formula  symmetry  case  functional  remark  result
ordered TaW0.5Mo0.5Co4  P3m1, trigonal  -  r²SCAN  -  formation energy per atom -0.03 eV per atom
In3BN4  P-6m2, hexagonal  -  r²SCAN  -  crystallographic density Dx 6.327 g/cc; mean nearest-neighbor separation 1.949 Å; lattice constant a 3.675 Å; c-axis lattice parameter 9.228 Å; average distance from the In site to the atoms in its nearest-neighbour shell 2.191 Å
iridium thallium bismuth oxide (IrTl2BiO8)  Cmmm, orthorhombic  -  HSE  -  largest local magnetic moment (spin contribution) 1.194 Bohr magnetons
potassium gadolinium telluride (KGdTe2)  R-3m, rhombohedral  ε_[1-100] = +1.5%, uniaxial  optB86b-vdW+U  -  largest local magnetic moment (spin contribution) 6.880 Bohr magnetons
silver lithium titanium sulfide (Ag2Li2TiS4)  I-42m, tetragonal  -  PET-OMat-S (machine-learned potential)  -  minimum optical phonon frequency ω_min at the Γ point (imaginary modes negative) 55.30 cm-1
francium chromium selenide (FrCrSe2)  R-3m, rhombohedral  -  AM05+U  -  magnetization M 0.75 Bohr magnetons per atom
Nb-V-Pt compound Nb2VPt  P4_2/mmc, tetragonal  alternating spin-up and spin-down (001) planes  r²SCAN  doubtful: it includes the strain energy of another functional's geometry  relative energy vs. FM start -93.05 meV per V atom
Pb3Sn3C4Ge2  Pmm2, orthorhombic  ε_[100] = -3%, uniaxial  r²SCAN  -  average volume per atom 20.9 Å3/atom
Mo2PtSe4Te2  P3m1, trigonal  -  HSE  doubtful: it includes the strain energy of another functional's geometry  formation energy per atom -0.31 eV per atom
Ti2CSn  Ama2, orthorhombic  -  r²SCAN  -  formation energy per atom 0.25 eV per atom
lanthanum gallium nitride (LaGaN2)  P3_121, trigonal  ε_[0001] = -2.4%, uniaxial  mBJ  -  harmonic mean of the directional hole effective masses 1.536 mₑ
In3GaSe4  R3m  +1% biaxial strain in the (0001) plane  GW (G0W0@r2SCAN)  -  calculated minimum direct band gap 1.150 eV